Compound	Symmetry	Case	experiment	Functional	Remark	Result
cubic At1 Hg1	Fm-3m, cubic	-	-	PET-MAD-S 1.6 (machine-learned potential)	-	volume 36 Å³ per atom
monoclinic C10H10F6ClN2P	C2/m, monoclinic	-	-	rVV10	doubtful: the cell may not be fully relaxed	calculated band gap 4.2 eV
rhombohedral Cu1 In4 Ni2	R-3m, rhombohedral	fixed Ni2CuSn4 cell	-	r2SCAN	-	calculated band gap 0.0 eV
rhombohedral Mo6 Ti7	R-3m, rhombohedral	-	-	r2SCAN	-	lattice constant a 5.147 Å; lattice constant c 28.41 Å; density 6.961 g/cm³; mean distance to the nearest neighbour 2.663 Å; shortest distance from Ti to its first shell of neighbours 2.396 Å; longest distance from Ti to its first shell of neighbours 3.215 Å
orthorhombic La3 Mg1 N1	Pmmm, orthorhombic	-	-	optB86b-vdW	-	calculated band gap 0.0 eV
cubic KNbO3	-	at 4 gigapascals	KNbO3 (Amm2) at ambient pressure: refractive index 2.3	HSE06+BSE	-	refractive index at 589 nm with excitons 2.587
Ne	P63/mmc	-	Ne (solid, Fm-3m): band gap 21.42 eV (exciton absorption spectrum)	LDA	-	calculated smallest direct gap 11.96 eV
PbSe	I-43m	-	PbSe (rocksalt, Fm-3m): smallest direct gap 0.29 eV (300 K, direct)	HSEsol	-	calculated smallest direct gap 2.738 eV; median energy of the optical transitions 5.230 eV